DFT results

## ordered Ge0.5Si0.5O2(001) (space group P-421m), 11.2-Å-thick slab
r2SCAN results
calculated smallest valence-to-conduction band gap at the same k-point: 1.629 eV

## CaBa2B2S6(100) (space group C2/m), 9.9-Å-thick slab
HSE06 results
calculated smallest valence-to-conduction band gap at the same k-point: 3.160 eV

## NbK3Se2Te2 (space group Fmm2)
HSE06 results
calculated smallest valence-to-conduction band gap at the same k-point: 1.999 eV
hole eff. mass (directional harmonic avg.): 0.764 m₀

## CdMg2S2Se(100) (space group Cmc21), 18.5-Å-thick slab
HSE06 results
calculated smallest valence-to-conduction band gap at the same k-point: 3.497 eV

## In3BiS6(010) (space group P21/m), 7.7-Å-thick slab
HSE06 results
calculated smallest valence-to-conduction band gap at the same k-point: 2.264 eV

## PdKH (space group Cmcm)
HISS+SOC results
calculated smallest valence-to-conduction band gap at the same k-point: 2.166 eV

## Cs3ClBr2 (space group P-3m1), (10-10) surface, 4.3 Å film
vdW-DF3-opt2 results
calculated smallest valence-to-conduction band gap at the same k-point: 3.053 eV

## Si7C(100) (space group I-42m), 10.3-Å-thick slab
HSE06 results
calculated smallest valence-to-conduction band gap at the same k-point: 0.537 eV

## Bi2PbS4 (space group R-3m), freestanding sheet, 1 layer thick
HISS+SOC results
calculated smallest valence-to-conduction band gap at the same k-point: 1.255 eV

## ordered InSe0.75S0.25 (space group Pm), freestanding sheet, 2 layers thick
HSE12 results
calculated smallest valence-to-conduction band gap at the same k-point: 2.235 eV

## SrSiAs2 (space group I-42d)
GW (G₀W₀@r²SCAN) results
calculated smallest valence-to-conduction band gap at the same k-point: 1.678 eV

## AlCd2AgO4(100) (space group I-42m), 10.1-Å-thick slab
HSE06 results
calculated smallest valence-to-conduction band gap at the same k-point: 1.581 eV